Formula  Space group  Functional  Shear modulus [GPa]  Young's modulus [GPa]
MnPdGa  P6₃/mmc, hexagonal  r²SCAN  47  126
Fe₃Zn₃C  Pbcm, orthorhombic  GGA-PBEsol  76  198
Mn₃Co  P4₂/mnm, tetragonal  r²SCAN  67  167
YPdGe  Imm2  r²SCAN  46  121
CsRbKAuPb₃Sn  Pc, monoclinic  r²SCAN+rVV10  9  22
YPaZr₂O₈  I4̄, tetragonal  r²SCAN  54  146
ZrNbO₄  C2/c, monoclinic  r²SCAN  68  185
BaSc₂Se₄  P2/m, monoclinic  r²SCAN  28  69
Ga₂Ge₂Te  I4₁/amd, tetragonal  r²SCAN  36  88
MnSi₂ (manganese disilicide)  I4/mmm, tetragonal  r²SCAN  140  331
NaSnN  P6₃mc, hexagonal  r²SCAN  36  91
MgFeGe  P4/nmm  GGA-PBEsol  53  134
Cu₄FeTiO₆  P1, triclinic  r²SCAN+U  43  118
LiFe3Ni3SiP3  Amm2  r²SCAN  77  196
RhPdAs  P4/nmm, tetragonal  r²SCAN  43  119
NbB  I41/amd  r²SCAN  201  485